Q: What does r2SCAN with semicore states give for an O atom (bonded to 1 In, 1 Ga and 1 Zn at 1.84 to 2.02 Å) in a-InGaZnO₄ (quenched structure 2, no defects) (remark: such values missed their lab check; a learned potential made the glass)?
A: The ¹⁷O quadrupole coupling constant (C_Q) is 5.35 MHz.